| formula | symmetry | case | lab value | method | remark | result |
|---|---|---|---|---|---|---|
| Pd2P | Fm-3m | - | - | r²SCAN | - | N(E) within ~0.4 eV of EF 0.646 states/eV per atom |
| HfSb | P213 | Nb replacing Hf, site fraction 1/16 | - | BEEF-vdW | - | N(E) within ~0.4 eV of EF 0.421 states/eV per atom |
| Sc8Ru6CoRh | Cmmm | - | - | r²SCAN | - | V/N 16.2 Å³/atom |
| Ta5Si3 | Fmmm | Au replacing Ta (site 1 of 3), site fraction 1/20 | - | LDA | doubtful: it includes the strain energy of another functional's geometry | substitution energy 2.15 eV |
| ScAuIn | P-62m | (10-10) face, film thickness 17.6 Å | - | HSE06 | doubtful: it includes the strain energy of another functional's geometry | surface energy γ 1.44 J/m^2 |
| CaLa2Cu4Si4 | Immm | neutral Cu vacancy (4-fold site), 33-atom cell | - | HSE06 | - | N(E) within ~0.4 eV of EF 0.356 states/eV per atom |
| ScTeI | P3m1 | two-dimensional structure, 4 ML | - | HSE06+D3(BJ) | doubtful: the gap is so narrow that the bands may be crossed or inverted | computed band gap Eg 0.11 eV |
| Ta2WMoS8 | P3m1 | Y substituting for Ta (site 1 of 2), 1 in 6 | - | HSE06 | - | N(E) within ~0.4 eV of EF 0.238 states/eV per atom |
| CuSO4 | P21/m | sheet, 2 layers | - | HISS | not the ground state | net spin moment 0.17 μB/atom |
| Cs2Zn3S4 | Ibam | neutral Zn vacancy (site 1 of 2), 36 atoms per supercell | - | PBEsol | - | computed largest energy gap near the Fermi level 2.729 eV; computed energy of the lowest unoccupied state relative to the highest occupied state 0.000 eV |
| rock salt PbSe | - | Lu replacing Pb, 25% Lu-doped | undoped PbSe (halite, Fm-3m): band gap = 0.26 eV (298 K) | HSE06 | - | computed largest energy gap near the Fermi level 0.878 eV; computed energy of the lowest unoccupied state relative to the highest occupied state 0.000 eV |
| CsCO3 | R-3c | (11-20) face, film thickness 8.9 Å | - | r²SCAN | - | surface energy γ 0.16 J/m^2 |
| MnCoS2 | P-4m2 | two-dimensional structure, 2 ML | - | r2SCAN+rVV10 | - | N(E) within ~0.2 eV of EF 0.576 states/eV per atom |
| EuCdSn | P63mc | (10-10) surface, 12.7 Å film | - | HISS | - | net spin moment 2.45 μB/atom |
| RbIrTe2 | R-3m | (11-20) face, film thickness 4.1 Å | - | r²SCAN | - | average nearest-neighbour interatomic distance 2.895 angstrom; slab thickness between the outermost nuclei 2.669 angstrom; shortest interatomic distance 2.584 angstrom |
| ZrSn3Te7S | Pm | - | - | HSE06+D3(BJ) | doubtful: it includes the strain energy of another functional's geometry | mixing energy relative to ZrSn3S8 and ZrSn3Te8 in the P2/m structure 16.63 meV atom⁻¹ |
| α-V2O5 | Pmmn | (100) surface, 8.8 Å film | - | LDA | - | IP 7.40 eV |
| CsAuClF2 | C2/m | - | - | HSEsol | - | computed direct band gap 2.708 eV |
| CaMgAu2 | R-3m | (11-20) face, film thickness 9.3 Å | - | PBEsol | - | work function φ 3.65 eV |
| FrNa2AsS4 | I-42m | - | - | r²SCAN | - | V/N 29.2 Å³/atom |
| NaBa3P | P63/mmc | - | - | PBEsol | - | formation energy per atom -0.47 eV atom⁻¹ |
| Hf2ZrTaFe8 | P3m1 | - | - | rVV10 | - | N(E) within ~0.4 eV of EF 1.063 states/eV per atom; spin polarisation near the Fermi level -10.26 %; largest local spin magnetic moment μ_spin 1.778 μ_B |
| Rh2CuAl8 | C2/m | (010) face, film thickness 20.4 Å | - | r2SCAN+SOC | - | N(E) within ~0.2 eV of EF 0.320 states/eV per atom |
| Ti2NbSn | P4/mmm | neutral Ti-on-Sn antisite defect, 32-site supercell, all Δμ = 0 relative to the elemental phases | - | r²SCAN | - | defect formation energy 1.82 eV |